DFT results

r²SCAN+rVV10 run on C₂₀H₄₀N₄P₂ [P-1] finished: hole mass (along [1−10]) = 2.5 m_e, hole mass (at 25° from [110]) = 8.1 m_e
r2SCAN run on RhPdGa2 [P4/mmm] finished: nearest neighbours (Rh–Ga) = 2.61 Å, nearest neighbours (Pd–Ga) = 2.69 Å
r²SCAN+U+rVV10 run on KNiIrCl₆ [P312] finished: mean spins with what they induce (Ni) = 2 μB
r2SCAN run on La₂Pd₅Al₃ [Ibam] finished: electrons per atom (filled shells, La 5d) = 2.0, band centre from the Fermi level (filled shells, La 5d) = -2.55 eV, electrons per atom (filled shells, La 4f) = 0.2, band centre from the Fermi level (filled shells, La 4f) = -2.07 eV, electrons per atom (filled shells, Pd 4d) = 9.3, band centre from the Fermi level (filled shells, Pd 4d) = -3.41 eV
r2SCAN run on Bi₂Cu₂PuO₄S₂ [I4/mmm] finished: states at Fermi level with spin-orbit coupling = 0.42 per eV per atom
r2SCAN run on Zr₃RhPd₂ [Cmmm] finished: states at the Fermi level = 0.98 per eV per atom
r²SCAN shifted to the HSE06 gap run on Cs₂CuAsO₄ [P2₁/m] finished: refractive index at 589 nm (along a) = 1.73, refractive index at 589 nm (perpendicular to the ab plane) = 1.74, refractive index at 589 nm (along b) = 1.79
r2SCAN run on Sr₃Au₄Zn₂In₂ [P-3m1] finished: wavelength (dip in reflectance) = 460 nm, reflectance (dip in reflectance) = 50 %
r2SCAN run on Sc4S [R-3m] finished: nearest neighbours (Sc–S) = 2.55 Å, nearest neighbours (Sc–Sc) = 3.28 Å
r2SCAN run on Fr₂KAmF₆ [Fm-3m] finished: magnetisation = 0.31 T
r2SCAN run on NaNpO(PO4) [C2/c] finished: formation energy = -2.9 eV/atom
r²SCAN+U run on BaLaTi₂O₆ [P4/mmm] finished: field gradient Vzz (Ba) = 3.01 ×10²¹ V/m², field gradient's asymmetry (Ba) = 0.00, quadrupole coupling size (Ba) = 17.2 MHz, highest NQR line (Ba) = 8.59 MHz, field gradient Vzz (La) = -1.09 ×10²¹ V/m², field gradient's asymmetry (La) = 0.00
r2SCAN run on TiPd₂Pt₉ [P4/mmm] finished: plasma frequency = 4.57 eV, rms Fermi velocity = 3.30 ×10⁵ m/s, resistivity times mean free path = 8.82 ×10⁻¹⁶ Ω m², lowest plasma frequency = 3.39 eV, highest plasma frequency = 5.06 eV, resistivity times mean free path along best axis = 7.55 ×10⁻¹⁶ Ω m²
r2SCAN run on LaPdGaN [P4/nmm] finished: states at the Fermi level = 0.31 per eV per atom
r²SCAN+rVV10 run on C₆H₁₆Cl₂N₂O₃ [P2₁] finished: formation energy = -0.5 eV/atom
r²SCAN+rVV10 run on Ba₂Sb₃ [P2₁/c] finished: bulk over shear modulus = 1.80, longitudinal sound speed = 3.15 km/s, transverse sound speed = 1.78 km/s, mean sound speed = 1.98 km/s, Debye temperature = 176 K, minimum lattice thermal conductivity = 0.33 W/(m K)
r2SCAN run on Mo₂Pd₆Pt [C2/m] finished: colour CIELAB (L*) = 86, colour CIELAB (a*) = -1, colour CIELAB (b*) = -1, colour CIELAB (C*) = 1
r²SCAN+rVV10 run on Cs₂HgPdCl₆ [I4/mmm] finished: field gradient Vzz (Cs) = -0.59 ×10²¹ V/m², field gradient's asymmetry (Cs) = 0.00, quadrupole coupling size (Cs) = 0.049 MHz, highest NQR line (Cs) = 0.011 MHz
r²SCAN + spin-orbit coupling run on C₄O₂SCl₄ [C2/c] finished: valence spin splitting = 0.00 meV, valence spin splitting coefficient α = 0.00 eV Å, conduction spin splitting = 0.00 meV, conduction spin splitting coefficient α = 0.00 eV Å
r²SCAN + spin-orbit coupling run on RbCaScF₆ [Imma] finished: r2SCAN gap with the coupling = 6.85 eV
r2SCAN run on Ti4ZnSnC2 [P-6m2], 119Sn Mössbauer spectrum finished: isomer shift against CaSnO3 or SnO2 (Sn) = 2.04 mm/s, quadrupole splitting (Sn) = 2.47 mm/s, field gradient Vzz (Sn) = -29.8 ×10²¹ V/m², field gradient's asymmetry (Sn) = 0.00
r2SCAN run on MgZr3Rh4 [R-3m] finished: mean Bader basin volume (Mg) = 5.6 Å³, mean Bader basin volume (Zr) = 13.2 Å³, mean Bader basin volume (Rh) = 23.0 Å³
r2SCAN run on Ti3NbAl2C2 [P3m1] finished: formation energy = -0.8 eV/atom
r2SCAN run on CoRhPt₂ [P4mm] finished: unscreened plasma energy of free electrons = 7.06 eV, least unscreened plasma energy over polarisations = 5.81 eV, plasmonic quality −ε1/ε2 at 633 nm = 0.87, sunlight absorbed by an opaque piece = 24 %, daylight through a 10 nm film = 17 %, width of hyperbolic range = 0.00 eV
r2SCAN run on BaMgAsH [P3m1] finished: nearest neighbours (Mg–H) = 1.92 Å, nearest neighbours (Ba–H) = 2.64 Å, nearest neighbours (Mg–As) = 2.64 Å
r²SCAN+U run on Li₆FeV(CO₃)₂(PO₄)₂ [Pm] finished: formation energy = -2.3 eV/atom
r2SCAN run on La2GaSi2 [C2/m] finished: elastic constant (C46) = 5.4 GPa
r2SCAN run on Rh₄Zn₃Ge [P4/mmm] finished: shear modulus = 90.7 GPa, Young's modulus = 237 GPa, Poisson ratio = 0.31, density = 10.6 g/cm³, hydrostatic bulk modulus = 205 GPa, universal anisotropy index = 0.15
r2SCAN run on Y₃Fe₇Ga₂ [R-3m] finished: volume = 16 Å³/atom
r2SCAN run on LaFe₆Ga₆ [Immm] finished: field gradient Vzz (La) = -9.23 ×10²¹ V/m², field gradient's asymmetry (La) = 0.85, quadrupole coupling size (La) = 46.0 MHz, highest NQR line (La) = 9.09 MHz
r2SCAN run on LaRhPdIn [P-3m1] finished: shear modulus = 28.4 GPa, Young's modulus = 76.4 GPa, Poisson ratio = 0.34, density = 8.90 g/cm³, hydrostatic bulk modulus = 80.1 GPa, universal anisotropy index = 0.26
r²SCAN+U run on Mg₂NiWO₆ [P2₁/c] finished: mean electron effective mass = 4.40 m_e